Computed values

LDA gives nitrogen-doped polar orthorhombic Hf0.5Zr0.5O2 (space group Pca2_1), N on 3.12% of anion sites, compensating V_O on 1.56% of O sites ((001) film at -2% biaxial strain, one quasi-random Hf16Zr16O61N2 cell, single domain, axis 1 the long one and 3 along the polarization as counted from fluorite) (remark: not checked against measurements; functionals disagree widely) a clamped-film piezoelectric coefficient d33,f along the film normal of -1.63 pm/V.

r2SCAN+rVV10 gives sodium- and indium-codoped wurtzite ZnO, with 25% and 25% of cation sites occupied, respectively (stress-free, one quasi-random Zn24Na12In12O48 cell, single domain) (remark: this method missed its lab check; functionals disagree widely) a piezoelectric strain coefficient d33,f of a laterally clamped film, along c of 28.22 pm/V.

r2SCAN predicts that polar orthorhombic (Pca21) Hf0.5Zr0.5O2 with Sc on 9.38% of the cation sites and V on 9.38% of the cation sites (stress-free, one quasi-random Hf13Zr13Sc3V3O64 cell, single domain, axis 1 the long one and 3 along the polarization as counted from fluorite) (remark: not checked against measurements; functionals disagree widely) has a piezoelectric strain coefficient d33,f of a laterally clamped film, along c of -2.36 pm/V.